| compound | space group | experimental value | method | result |
|---|---|---|---|---|
| CaAgTlIn | P21/m | - | r2SCAN | ρ 7.77 g/cm³; energy relative to competing phases 55 meV/atom; cohesive energy (E_coh) 2.67 eV atom⁻¹; total DOS at the Fermi energy 0.40 per eV per atom |
| Ir2 La4 Te1 | R-3m | - | r2SCAN+rVV10 | ρ 8.09 g/cm³; energy relative to competing phases 24 meV/atom; cohesive energy (E_coh) 5.96 eV atom⁻¹; total DOS at the Fermi energy 0.37 per eV per atom |
| beta-monocalcium silicate | P-1 | density = 2.909 g/cm³ (wollastonite, at STP) | r2SCAN | ρ 2.91 g/cm³; energy relative to competing phases -28 meV/atom; cohesive energy (E_coh) 6.33 eV atom⁻¹ |
| cinnabar-type mercury(II) telluride | - | HgTe (F-43m): density = 8.081 g/cm³ (single crystal, 290 K), cohesive energy = 295 kJ/mol (heats of formation) | r2SCAN+rVV10 | ρ 8.84 g/cm³; energy relative to competing phases 9 meV/atom; cohesive energy (E_coh) 1.78 eV atom⁻¹ |
| TlAgUS3 | Cmcm | - | r2SCAN+rVV10 | ρ 7.34 g/cm³; energy relative to competing phases -30 meV/atom; cohesive energy (E_coh) 4.54 eV atom⁻¹ |
| K7 S18 Sc15 | P31m | - | r2SCAN+rVV10 | ρ 2.56 g/cm³; energy relative to competing phases 50 meV/atom; cohesive energy (E_coh) 4.99 eV atom⁻¹; total DOS at the Fermi energy 0.46 per eV per atom |
| scheelite-type ScVO4 | I41/a | ScVO4 (I41/amd): density = 3600 kg/m³ | r2SCAN+U | ρ 4.25 g/cm³; energy relative to competing phases 22 meV/atom |
| Nb11 Ru1 Si24 | C2 | - | r2SCAN | ρ 5.69 g/cm³; energy relative to competing phases 135 meV/atom; cohesive energy (E_coh) 5.65 eV atom⁻¹; total DOS at the Fermi energy 0.38 per eV per atom |
| Al1 Ge1 Ni5 | P4/mmm | - | r2SCAN | ρ 7.85 g/cm³; energy relative to competing phases 65 meV/atom; cohesive energy (E_coh) 4.69 eV atom⁻¹; total DOS at the Fermi energy 0.62 per eV per atom |
| NiThN2 | I4/mcm | - | r2SCAN | ρ 10.34 g/cm³; energy relative to competing phases 23 meV/atom; cohesive energy (E_coh) 6.11 eV atom⁻¹; total DOS at the Fermi energy 0.23 per eV per atom |
| SrCa3Ti4O12 | Pm | - | r2SCAN | ρ 4.31 g/cm³; energy relative to competing phases 10 meV/atom; cohesive energy (E_coh) 6.48 eV atom⁻¹ |
| Ga2 Ge1 Zr1 | Cmcm | - | r2SCAN | ρ 7.15 g/cm³; energy relative to competing phases 43 meV/atom; cohesive energy (E_coh) 4.27 eV atom⁻¹; total DOS at the Fermi energy 0.27 per eV per atom |
| Dy3 In1 Se6 | Pnnm | - | r2SCAN | ρ 7.37 g/cm³; energy relative to competing phases 29 meV/atom |
| TaIr5Zn2 | I4/mmm | - | PBEsol | ρ 18.77 g/cm³; energy relative to competing phases 19 meV/atom; total DOS at the Fermi energy 0.40 per eV per atom |
| Cu2 O4 W1 | Pbcn | - | r2SCAN | ρ 7.03 g/cm³; energy relative to competing phases 24 meV/atom; cohesive energy (E_coh) 5.39 eV atom⁻¹ |
| Lu2MoO6 | P321 | - | r2SCAN+U | ρ 7.83 g/cm³ |